Simulation summary

PBEsol gives the (100) surface of RbAgO2 (Cmcm) (7.0 Å film) a surface energy γ of 0.21 J/m^2.
SevenNet-0 (machine-learned potential) predicts that the (112̄0) surface of RuIr (P6̄m2, No. 187) (film thickness 4.1 Å) has a surface energy γ of 2.71 J/m^2.
r2SCAN+SOC predicts that the (110) surface of Rh5Cu (P4/mmm) (7.6 Å film) (remark: doubtful: it includes the strain energy of another functional's geometry) has a surface energy γ of 2.54 J/m^2.
r²SCAN predicts that the (101̄1) surface of alpha-boron (R3̄m, No. 166) (film thickness 8.0 Å) has a surface energy γ of 2.45 J/m^2.
HSE06 gives the (101̄0) surface of Sc₃Ru₂Ir (P3̄m1, No. 164) (film thickness 11.7 Å) (remark: doubtful: it includes the strain energy of another functional's geometry) a surface energy γ of 2.31 J/m^2.
SevenNet-0 (machine-learned potential) gives the (010) surface of CaPb₂Te₃ (Immm, No. 71) (film thickness 6.4 Å) a surface energy γ of 0.14 J/m^2.
PET-OMAD-S (machine-learned potential) gives the (100) surface of SrCu₂SiS₄ (I4̄2m, No. 121) (film thickness 9.2 Å) a surface energy γ of 0.40 J/m^2.
r²SCAN gives the (010) surface of iron(II) fluoride (Pbcn, No. 60) (film thickness 11.5 Å) (remark: not the ground state; doubtful: the run may have ended in a false, metastable or unconverged electronic or spin state) a surface energy γ of 0.62 J/m^2.
LDA predicts that the (101) surface of PtNi₅ (P4/mmm, No. 123) (film thickness 12.5 Å) (remark: doubtful: it includes the strain energy of another functional's geometry) has a surface energy γ of 2.99 J/m^2.
r²SCAN gives the (101̄0) surface of Cd₃S₂Te (P6₃mc, No. 186) (film thickness 3.7 Å) a surface energy γ of 0.27 J/m^2.
r2SCAN-L gives the (101̄0) surface of Ag₅Al (P6̄2m, No. 189) (film thickness 17.1 Å) (remark: doubtful: it includes the strain energy of another functional's geometry) a surface energy γ of 0.96 J/m^2.
HSE06 predicts that the (110) surface of BaPdCuGa₂ (P4/nmm, No. 129) (film thickness 8.7 Å) (remark: doubtful: it includes the strain energy of another functional's geometry) has a surface energy γ of 0.80 J/m^2.
PBEsol predicts that the (001) surface of ScAu4 (I4/m) (4.0 Å film) has a surface energy γ of 1.47 J/m^2.
SevenNet-0 (machine-learned potential) predicts that the (101̄0) surface of La₃RhNi₂Sn₃ (P6̄2m, No. 189) (film thickness 6.4 Å) has a surface energy γ of 0.82 J/m^2.
r²SCAN predicts that the (100) surface of HfSeTe (F4̄3m, No. 216) (film thickness 9.7 Å) (remark: doubtful: the cell's symmetry or starting geometry may have kept it from a lower structure) has a surface energy γ of 0.72 J/m^2.
HSE06 predicts that the (010) surface of PbSnSSe (Cm, No. 8) (film thickness 12.6 Å) has a surface energy γ of 0.10 J/m^2.
PET-MAD-S 1.6 (machine-learned potential) gives the (100) surface of TiTaSb (I4/mmm) (8.0 Å film) a surface energy γ of 1.76 J/m^2.
MACE-MPA-0 (machine-learned potential) predicts that the (101) surface of Fe2PtPdNi2 (P4/mmm) (5.1 Å film) has a surface energy γ of 1.90 J/m^2.
PBEsol gives the (010) surface of In2GaP2Sb (Imm2) (6.3 Å film) a surface energy γ of 0.72 J/m^2.
rev-vdW-DF2 gives the (100) surface of TaWMo (Fmm2, No. 42) (film thickness 4.8 Å) (remark: doubtful: it includes the strain energy of another functional's geometry) a surface energy γ of 3.78 J/m^2.
r²SCAN gives the (10-10) surface of PdRhSe3 (R-3) (7.3 Å film) a surface energy γ of 0.73 J/m^2.
r²SCAN predicts that the (100) surface of MgPb₄S₄Se (Imm2, No. 44) (film thickness 6.1 Å) has a surface energy γ of 0.73 J/m^2.
r²SCAN gives the (112̄0) surface of BaCoF₆ (R3̄m, No. 166) (film thickness 10.9 Å) a surface energy γ of 0.27 J/m^2.
r2SCAN+D4+SOC gives the (100) surface of BaGa (I4/mmm, No. 139) (film thickness 14.6 Å) (remark: doubtful: it includes the strain energy of another functional's geometry) a surface energy γ of 0.74 J/m^2.